Ti2CrCoAs2 (space group P21/m) by optB88-vdW => E_form -0.65 eV per atom
AlInNi2O5 (space group C2/m, #12) by HSE06 => E_form -1.96 eV per atom
CoSrSb2S5 (space group P21/c, #14) by r2SCAN => E_form -0.81 eV per atom
Sc2Sr3O7 (space group I4/mmm, #139) by r2SCAN => theoretical energy band gap 0.00 eV
GaCoB (space group Cmcm, #63) by r2SCAN => theoretical density 7.38 g/cm³
MnSO4 (space group Cmcm), (112) surface by r2SCAN+U => surface energy 0.51 J/m2
V2Sc5MgLiN8 (space group R3m, #160) by r2SCAN => theoretical density 4.23 g/cm³, decomposition energy (negative if stable) 100 meV/atom, E_coh per atom 5.83 eV per atom, D(EF) 0.14 per eV per atom
TiWSn2 (space group P3m1) by r2SCAN => mean atomic volume 23.7 Å³/atom
ZnAlCrO4 (space group Imma) by r2SCAN+U => elastic shear modulus 96 GPa, Young's modulus of elasticity 249 GPa
Co3ScBa (space group C2/m, #12) by r2SCAN => theoretical density 4.86 g/cm³, decomposition energy (negative if stable) 53 meV/atom, E_coh per atom 4.16 eV per atom, D(EF) 0.58 per eV per atom
Ni2ZnGeO5 (space group P21/m, #11) by r2SCAN+U => E_form -1.59 eV per atom
Ga (space group Cmcm) by r2SCAN => net spin moment 0.00 μB per atom
Th3Os2Ga2 (space group Immm) by r2SCAN => elastic shear modulus 41 GPa, Young's modulus of elasticity 110 GPa
V2RuO5 (space group P2/c, #13) by HSE06 => E_form -2.12 eV per atom
Ni3VHf2 (space group P63/mmc, #194) by the learned potential PET-OMATPES, at its own relaxed structure and not DFT's => V0 (MLIP-relaxed structure) 14.07 Å³/atom, formation energy ΔEf with structures relaxed and evaluated by a machine-learned interatomic potential -0.364 eV per atom, ML-potential decomposition energy (negative if stable, all structures relaxed with the same potential) 71 meV/atom
Bi2GaAgNa2 (space group P3m1, #156) by r2SCAN+rVV10 => theoretical energy band gap 0.00 eV
Tc4MoW3Cu8O24 (space group R-3, #148) by r2SCAN+U => net spin moment 0.00 μB per atom
MoHf2O7 (space group P-1, #2) by r2SCAN+rVV10 => E_form -3.12 eV per atom
Al2BiSe5 (space group R-3m, #166) by r2SCAN+rVV10 => theoretical density 5.15 g/cm³, decomposition energy (negative if stable) 189 meV/atom, E_coh per atom 3.51 eV per atom, D(EF) 0.43 per eV per atom
CuAlSn2P4 (space group I-42m) by r2SCAN+rVV10 => net spin moment 0.00 μB per atom
TiGa3O6 (space group C2/m, #12) by r2SCAN+U+rVV10 => net spin moment 0.00 μB per atom
HfNiY3N5 (space group C2/m, #12) by r2SCAN => theoretical density 7.52 g/cm³, decomposition energy (negative if stable) 42 meV/atom, E_coh per atom 6.31 eV per atom
TiY2N2 (space group P21/m, #11) by r2SCAN => mean atomic volume 16.2 Å³/atom
MoV (space group Imma, #74) by r2SCAN => E_form -0.13 eV per atom
Sn2CoO2F3 (space group C2/m, #12) by r2SCAN+U+rVV10 => E_form -1.80 eV per atom
Al2SiO5 (space group Cmc21, #36) by r2SCAN => net spin moment 0.00 μB per atom
SrTeF6 (space group P212121, #19) by r2SCAN => net spin moment 0.00 μB per atom
Zn5N3 (space group P-3m1, #164) by r2SCAN => net spin moment 0.00 μB per atom
ScFe2SbS5 (space group P21/m, #11) by r2SCAN+rVV10 => E_form -0.89 eV per atom
TiN2O6 (space group P21) by r2SCAN+U+rVV10 => mean atomic volume 12.0 Å³/atom
Bi2InTe (space group P-3m1, #164) by r2SCAN+rVV10 => mean atomic volume 36.5 Å³/atom
NiTcSi2 (space group P4/nmm, #129) by PET-MAD, harmonic, on a structure that the potential relaxed and DFT didn't => minimum optical mode frequency at Γ from a machine-learning force field (MLFF, imaginary modes negative) 69 1/cm, maximum phonon frequency at Γ from a machine-learned interatomic potential (no NAC) 413 1/cm, MLIP-predicted frequency of the softest cell-doubling mode (negative for an unstable mode) -111 1/cm, largest imaginary phonon frequency from a machine-learning potential (given as negative, 0 if none) -111 1/cm, phonon ω_max (MLIP) 453 1/cm